First-principles data

NbScSi4 [#38], (010) face, 5.5 Å film | DFT (LDA) | WF: 4.61 eV
rutile CoF2, (100) face, 11.5 Å film | DFT-PBEsol | WF: 5.66 eV
VGe2As [R3m], sheet, 2 layers | DFT (LDA) | WF: 4.75 eV
ordered PdGe0.5Si0.5 [#4], (100) face, 14.8 Å film | DFT-r2SCAN | WF: 4.64 eV
CuTiSb [#194], (10-10) face, 7.8 Å film | DFT-PBEsol | WF: 4.32 eV
orthorhombic Co2P, (010) face, 6.9 Å film | DFT-PBEsol | WF: 4.96 eV
MnFe [#221], (110) face, 5.9 Å film | MS2 | WF: 4.56 eV
GaPd2 [#62], (001) face, 7.8 Å film | r²SCAN+rVV10 | WF: 4.57 eV
TiS2 [#164], atomically thin sheet, 4 layers | DFT (LDA) | WF: 6.08 eV
NbLuS6 [#6], atomically thin sheet, 1 layer | vdW-DF-cx | WF: 5.94 eV
SnAuLu, (110)-oriented film, about 7 Å thick | DFT-PBE | WF: 4.21 eV
CoFeB [#46], (010) face, 7.5 Å film | DFT-PBEsol | WF: 3.97 eV